Calculated properties

compound, case, method, remark, result
amorphous TiO2 with 4.1 OH per nm², "reaction O-[C4H12NSi]* + MoCl5 → O-MoCl4* + [C4H12NSi]Cl* at a full inhibitor layer of bis(dimethylamino)dimethylsilane (bound by SiMe2(NMe2)2 + H* → SiC4H12N* + C2H7N; 2.0 per nm²), less one molecule per cell,, 1.46 nm² cell", rev-vdW-DF2//r2SCAN+rVV10, not checked against measurements; one patch of a glass that a learned potential made, ΔEr for forming the adsorbed products from the non-interacting reactants -0.66 eV
the gas-phase dissociative electron attachment e⁻ + SbH2(NHMe) → SbH2⁻ + NHMe, -, r2SCAN-D4//ωB97X-D3(BJ), not checked against measurements, reaction threshold energy from thermochemistry at 0 K 0.80 eV
"α-cristobalite SiO2(101) with 4.9 single silanols per nm², after adsorbing 0.6 HF per nm²", 1.63 nm² cell, r2SCAN+rVV10, from a provisional projection, mean F-Si ICOHP for added F bonded to 1 Si -8.80 eV; average F–Si ICOBI of added F atoms coordinated to 1 Si 0.64
dissociation of adsorbed MoO2Br2 into adsorbed MoOBr2 and O on Mo/N-terminated β-Mo2N(001), -, r2SCAN+rVV10//rev-vdW-DF2, the same calculation in rev-vdW-DF2 missed its lab check; it probably has a faster way to split; further bonds break past the saddle, activation energy (Ea) relative to the adsorbed reactant state 1.64 eV; transition-state energy relative to the gas-phase reactant -4.49 eV